First-principles data

reduced-density amorphous InGaZnO4 (ρ = 5.53 g cm⁻³), O atom (neighbours Zn at 1.83 Å (which has 3 O), Ga at 1.84 Å (4 O), In at 2.15 Å (6 O); 3.07 Å from the defect) at an O vacancy (charge +2; the missing O was bonded to 1 Ga and 3 Zn; nearest metals Ga at 2.3 Å, Zn at 2.6 Å, Zn at 3.1 Å, Zn at 3.5 Å and Ga at 3.6 Å) | LAK ΔSCF on r2SCAN geometries (remark: not checked against measurements; a learned potential made the glass; without the cell's charged background, about 0.2 eV higher per unit of positive charge) | XPS chemical shift ΔEb of the O 1s level relative to its mean in the defect-free film: -0.16 eV